Calculated properties

1. Y6AuSe5 [C2/m], P substituting for Se (site 3 of 3), 6.67% P: DFT-r2SCAN a-axis lattice constant 7.118 angstrom, cell length b 12.31 angstrom, length of lattice vector c 7.093 angstrom, average nearest-neighbor distance at the 6-coordinate dopant site 2.826 angstrom, per-atom volume change ΔV/V0 -0.474 %
2. Mg2SnSiAs4 [I-4], Ga atom occupying a Mg lattice site (site 2 of 2), 1 in 10: DFT-r2SCAN a-axis lattice constant 5.944 angstrom, length of lattice vector c 11.53 angstrom, average nearest-neighbor distance at the 4-coordinate dopant site 2.531 angstrom, per-atom volume change ΔV/V0 -0.081 %
3. Sr2Pd4Zn5 [Fmmm]: DFT-r2SCAN a-axis lattice constant 5.531 angstrom, cell length b 9.794 angstrom, length of lattice vector c 15.84 angstrom
4. Cu6InO8Cl [Fm-3m]: DFT-r2SCAN a-axis lattice constant 9.093 angstrom; vs experiment: a = 9.166 Å (powder)
5. MgLaAu4Zn2 [R-3m]: DFT-r2SCAN a-axis lattice constant 4.481 angstrom, length of lattice vector c 26.95 angstrom
6. Ti2Ga [Cmcm], Hf atom occupying a Ti lattice site (next to 6 Ga and 6 Ti), 4.17% Hf: DFT-r2SCAN a-axis lattice constant 3.044 angstrom, cell length b 14.00 angstrom, length of lattice vector c 4.571 angstrom, average nearest-neighbor distance at the 12-coordinate dopant site 2.916 angstrom, per-atom volume change ΔV/V0 0.865 %
7. PrNi2 [Fd-3m]: DFT-PBEsol a-axis lattice constant 7.051 angstrom; vs experiment: a = 7.287 Å (C15)
8. Ba2HgAs2 [Cmc2_1]: DFT-HSE06 a-axis lattice constant 4.605 angstrom, cell length b 17.48 angstrom, length of lattice vector c 8.112 angstrom, mass per unit volume 6.360 g/cm^3, average nearest-neighbor distance ⟨dNN⟩ 2.964 angstrom, average distance between As and its 2 nearest neighbours 2.853 angstrom
9. HfZr5C5 [P-1]: DFT-r2SCAN a-axis lattice constant 4.696 angstrom, cell length b 5.750 angstrom, length of lattice vector c 6.660 angstrom
10. SrWGaO5 [C2/c]: DFT-r2SCAN a-axis lattice constant 6.874 angstrom, cell length b 9.150 angstrom, length of lattice vector c 7.451 angstrom, mass per unit volume 6.536 g/cm^3, average nearest-neighbor distance ⟨dNN⟩ 1.949 angstrom, ∠(a, c) of the conventional cell 114.0 deg
11. Pd6ZnIn5 [C2/m], Li atom occupying a Pd lattice site (next to 7 In, 6 Pd and 1 Zn), 1 in 12: DFT-r2SCAN a-axis lattice constant 7.952 angstrom, cell length b 13.69 angstrom, length of lattice vector c 4.556 angstrom, average nearest-neighbor distance at the 14-coordinate dopant site 2.990 angstrom, per-atom volume change ΔV/V0 0.296 %
12. Hf3Co2Ga4 [P-6]: DFT-r2SCAN a-axis lattice constant 6.554 angstrom, length of lattice vector c 3.785 angstrom
13. Pb4SnS3Se2 [Imm2], Ag atom occupying a Pb lattice site (site 4 of 4), 1 in 12: DFT-r2SCAN a-axis lattice constant 4.207 angstrom, cell length b 6.001 angstrom, length of lattice vector c 21.15 angstrom, average nearest-neighbor distance at the 6-coordinate dopant site 2.943 angstrom, per-atom volume change ΔV/V0 -2.556 %
14. SrRh6Ge3Si [P-6m2]: DFT-r2SCAN a-axis lattice constant 7.154 angstrom, length of lattice vector c 3.829 angstrom
15. Hg2GeTe4 [I-4], Ag atom occupying a Hg lattice site (site 2 of 2), 1 in 10: DFT-r2SCAN a-axis lattice constant 6.152 angstrom, length of lattice vector c 12.29 angstrom, average nearest-neighbor distance at the 4-coordinate dopant site 2.777 angstrom, per-atom volume change ΔV/V0 -1.097 %
16. In2PSb [P3m1], Si atom occupying a P lattice site, 1 in 9: DFT-r2SCAN a-axis lattice constant 4.374 angstrom, length of lattice vector c 7.316 angstrom, average nearest-neighbor distance at the 4-coordinate dopant site 2.594 angstrom, per-atom volume change ΔV/V0 -0.009 %
17. Sn2GeSSe5 [P3m1], Al substituting for Sn (site 1 of 2), 1 in 8: r2SCAN+D3(BJ) a-axis lattice constant 3.692 angstrom, length of lattice vector c 18.57 angstrom, average nearest-neighbor distance at the 6-coordinate dopant site 2.572 angstrom, per-atom volume change ΔV/V0 -1.426 %
18. CsRbAg2HfSe4 [P2]: DFT-r2SCAN a-axis lattice constant 6.309 angstrom, cell length b 6.283 angstrom, length of lattice vector c 7.720 angstrom
19. CaPt4Ge2 [P4_2/mnm]: DFT-r2SCAN a-axis lattice constant 7.843 angstrom, length of lattice vector c 3.927 angstrom, mass per unit volume 13.28 g/cm^3, average nearest-neighbor distance ⟨dNN⟩ 2.578 angstrom, separation of the closest pair of atoms 2.502 angstrom
20. WMo4Se10 [Cm], Br substituting for Se (site 2 of 10), 1 in 20: r2SCAN+D3(BJ) a-axis lattice constant 13.16 angstrom, cell length b 3.302 angstrom, length of lattice vector c 14.85 angstrom, average nearest-neighbor distance at the 3-coordinate dopant site 2.634 angstrom, per-atom volume change ΔV/V0 0.058 %
21. Ta2Ti6Si5Ge3 [Pm], Zr atom occupying a Ta lattice site (next to 3 Ge, 5 Si, 2 Ta and 2 Ti), 1 in 4: DFT-r2SCAN a-axis lattice constant 8.767 angstrom, cell length b 3.647 angstrom, length of lattice vector c 8.714 angstrom, average nearest-neighbor distance at the 12-coordinate dopant site 2.920 angstrom, per-atom volume change ΔV/V0 1.136 %
22. silicon [C2/m], substitutional Al (site 1 of 4), 2.08% Al: DFT-r2SCAN a-axis lattice constant 13.87 angstrom, cell length b 3.848 angstrom, length of lattice vector c 6.358 angstrom, average nearest-neighbor distance at the 4-coordinate dopant site 2.437 angstrom, per-atom volume change ΔV/V0 0.480 %
23. ZrCuAl2 [C2/m]: DFT-r2SCAN a-axis lattice constant 9.149 angstrom, cell length b 5.285 angstrom, length of lattice vector c 8.513 angstrom
24. VTe5, P atom occupying a Te lattice site (6-fold site) in a sheet, 1 in 30: DFT-r2SCAN a-axis lattice constant 3.917 angstrom, cell length b 13.44 angstrom, out-of-plane distance between the outermost atoms 5.271 angstrom, average nearest-neighbor distance at the 6-coordinate dopant site 2.796 angstrom, relative change in area per atom -1.913 %
25. KLaTa2O6 [Fm-3m], Ca atom occupying a K lattice site, 1 in 4: DFT-r2SCAN a-axis lattice constant 8.042 angstrom, average nearest-neighbor distance at the 12-coordinate dopant site 2.777 angstrom, per-atom volume change ΔV/V0 0.019 %
26. CaIn2 [P6_3/mmc], Ag atom occupying an In lattice site, 8.33% Ag: DFT-r2SCAN a-axis lattice constant 4.888 angstrom, length of lattice vector c 7.782 angstrom, average nearest-neighbor distance at the 10-coordinate dopant site 3.195 angstrom, per-atom volume change ΔV/V0 -1.005 %
27. tin sesquioxide [R-3]: r2SCAN+rVV10 a-axis lattice constant 5.326 angstrom, length of lattice vector c 20.46 angstrom, mass per unit volume 5.657 g/cm^3, average nearest-neighbor distance ⟨dNN⟩ 2.084 angstrom, average distance between Sn and its 3 nearest neighbours 2.108 angstrom
28. Zr3AlSe [Cmcm]: DFT-r2SCAN a-axis lattice constant 3.482 angstrom, cell length b 12.88 angstrom, length of lattice vector c 9.592 angstrom, mass per unit volume 5.860 g/cm^3, average nearest-neighbor distance ⟨dNN⟩ 2.665 angstrom, average distance between Al and its 10 nearest neighbours 3.044 angstrom
29. CdInPS [R3m], Cu atom occupying a Cd lattice site, 1 in 7: DFT-r2SCAN a-axis lattice constant 4.132 angstrom, length of lattice vector c 20.27 angstrom, average nearest-neighbor distance at the 4-coordinate dopant site 2.337 angstrom, per-atom volume change ΔV/V0 -2.557 %
30. MgZn3S3Te [Pm], Li atom occupying a Zn lattice site (site 3 of 3), 4.17% Li: DFT-r2SCAN a-axis lattice constant 6.574 angstrom, cell length b 3.932 angstrom, length of lattice vector c 6.943 angstrom, average nearest-neighbor distance at the 4-coordinate dopant site 2.490 angstrom, per-atom volume change ΔV/V0 -0.305 %
31. V5Ni [C2/m], Cr atom occupying a vanadium lattice site (site 1 of 3), 1 in 20: DFT-r2SCAN a-axis lattice constant 4.197 angstrom, cell length b 12.03 angstrom, length of lattice vector c 2.996 angstrom, average nearest-neighbor distance at the 8-coordinate dopant site 2.472 angstrom, per-atom volume change ΔV/V0 -0.625 %
32. Ga2Al [P4/mmm], In substituting for Ga, 1 in 36: DFT-r2SCAN a-axis lattice constant 2.895 angstrom, length of lattice vector c 6.381 angstrom, average nearest-neighbor distance at the 9-coordinate dopant site 2.937 angstrom, per-atom volume change ΔV/V0 0.799 %